Computed values

At the r2SCAN+rVV10 level, a surface Ru atom (bonded to 9 Ru, and to 2 O of the adsorbate; 0.1 Å above the adsorbate-free surface's top heavy atom; one of 2 alike) beside intact adsorbed RuO4 on uncovered (0001) face of ruthenium (coverage = 0.99/nm2) (remark: partly dissociated, with a bond stretched by over 18%; at best metastable, as a reacted form is lower) shows a shortest Ru-Ru bond distance of 2.60 angstrom, a max. Ru-Ru bond distance of 2.89 angstrom, a length of the shortest ruthenium–oxygen bond to the adsorbate of 2.03 angstrom and a Ru-O bond length to adsorbate (max) of 2.06 angstrom.